First-principles data

We ran r²SCAN on rhombohedral InAlSb2 [R3m] and found that its lowest optical phonon frequency at Γ (imaginary shown as negative) is 42.17 cm^-1.

When Rh5PtAl6 [Cmmm] is calculated with PBEsol, the lowest optical phonon frequency at Γ (imaginary shown as negative) is 105.1 cm^-1.

When rhombohedral PdPbF6 [R-3m] is calculated with PBEsol, the lowest optical phonon frequency at Γ (imaginary shown as negative) is -54.46 cm^-1, the one-third of the trace of the high-frequency dielectric tensor is 3.983 and the static refractive index n(0) averaged over directions is 1.996.

We ran PBEsol on cubic Ti6Ga2Se [Fm-3m] and found that its lowest optical phonon frequency at Γ (imaginary shown as negative) is 93.26 cm^-1.

When tetragonal Fe6IrPdAl8 [I4/mmm] is calculated with PET-OMat-S (machine-learned potential), the lowest optical phonon frequency at Γ (imaginary shown as negative) is -150.6 cm^-1.

We ran PET-OMAD-S (machine-learned potential) on rhombohedral Pb2ZnSnS4 [R-3m] and found that its lowest optical phonon frequency at Γ (imaginary shown as negative) is 36.47 cm^-1.

We ran BEEF-vdW on tetragonal MgCuP [P4/nmm] and found that its lowest optical phonon frequency at Γ (imaginary shown as negative) is 115.3 cm^-1.

We ran SevenNet-0 (machine-learned potential) on Pb2Cd3Se3Te2 [R3m] and found that its lowest optical phonon frequency at Γ (imaginary shown as negative) is 12.32 cm^-1.